| Crystal | Space group | System | Method | Remark | Maximum local spin moment [Bohr magnetons] |
|---|---|---|---|---|---|
| NiY2F8(110) surface | C2/m | 5.5 Å thick film | LDA | - | 1.675 |
| Ni4CaO8 | R-3m | P replacing O (site 2 of 2), 12.5% P doping | TASK | doubtful: the cells may differ in a second way, such as a distortion that only some of them made, so their differences needn't come from the stated change | 0.797 |
| MnCuSrTe3 | P2_1/m | - | HSE06 | - | 4.346 |
| Cu3CaSiGe3O12 | R-3 | - | PBEsol+U | - | 0.688 |
| IrMnCl6 | C2 | two-dimensional crystal, 2L | rev-vdW-DF2 | - | 3.756 |
| V4Pd4AgAu3 | C2 | - | WC | doubtful: the run may have ended in a false, metastable or unconverged electronic or spin state | 0.000 |
| CrCuMn2O4F4 | Immm | - | HSE06 | - | 3.467 |
| Pb15ErS16 | Im-3m | - | r2SCAN | doubtful | 2.542 |
| niobium(V) oxytriiodide | C2 | Mo replacing Nb, substitution level 1/6 | rVV10 | doubtful: the result may have an error that comes from the set-up or the analysis | 0.461 |
| manganese gallium oxide(110) surface | C2/m | 11.5 Å thick film | HSE06 | not the ground state | 4.372 |
| ferroelectric orthorhombic zirconium oxide | - | Re replacing Zr, substitution level 1/8 | PBEsol | doubtful: differences from other cells or methods may come from unequal k-meshes, smearings or other settings | 1.563 |
| Cu4FeSeS3 | Cm | - | HSE06 | - | 3.534 |
| IrCeSr2O6 | P2_1/c | neutral Ce vacancy defect, 40-atom host supercell | HSE06 | doubtful: differences from other cells or methods may come from unequal k-meshes, smearings or other settings | 0.864 |
| M-type LuTaO4 | C2/c | Re substituting for Lu, 25% Re | r2SCAN | doubtful: the result may have an error that comes from the set-up or the analysis | 1.208 |
| ErSCl | Pmmn | two-dimensional crystal, 2L | HSE06+D3(BJ) | - | 2.957 |
| ZrTi2CrN4(11-20) surface | R3m | 7.6 Å thick film | HSE06 | doubtful: the result may have an error that comes from the set-up or the analysis | 2.666 |
| Mg2NiBr6 | C2/m | - | LDA (VWN) | - | 1.357 |
| EuZnSbF | P4/nmm | (100) surface, 8.5 Å film | HSE06 | - | 6.855 |
| KCoCl3 | - | (10-10) film, about 12 Å thick (on the ordered crystal's own axes), with Cs for the outermost K | HSE06 | - | 2.667 |
| Sr2SbBr | R-3m | neutral Br vacancy defect, 28-atom host supercell | TASK | - | 0.013 |
| VTi2HfO8 | - | (001) slab, film thickness ~10 Å, plane indexed on the ordered lattice, Se replacing the outermost O atoms | HISS | - | 1.600 |
| RhSrF6(11-20) surface | R-3m | 3.6 Å thick film | HISS | - | 0.723 |
| manganese ditelluride | P-3m1 | Fe replacing Mn, substitution level 1/9 | HSE03 | - | 4.080 |
| VMo3S5Se3 | P3m1 | neutral Mo vacancy defect (site 1 of 3), 36-atom host supercell | HSE06+D3(BJ) | - | 1.120 |
| Cu2Ge3O8(100) surface | C2/m | 9.6 Å thick film | r²SCAN+D3(BJ)-ATM | not the ground state | 0.706 |
| U2SiGeO8 | I-4 | - | HSE06 | - | 1.701 |
| Mn2SbVO6 | P2_1/c | - | r2SCAN | not the ground state | 4.347 |
| Cr2Ti4C3N3 | P3m1 | - | HSE03 | - | 2.542 |
| cubic Rb2TiF6 | Fm-3m | S substituting for F, 1 in 24 | mBEEF | doubtful: the result may have an error that comes from the set-up or the analysis | 0.561 |
| UNI | P4/nmm | two-dimensional crystal, 2L | HISS | - | 1.636 |
| orthorhombic lanthanum orthotantalate | - | Nb replacing La, substitution level 1/4 | HSE06 | doubtful: differences from other cells or methods may come from unequal k-meshes, smearings or other settings | 1.157 |
| NaTl2CrCl6 | P-3m1 | - | r2SCAN | - | 2.818 |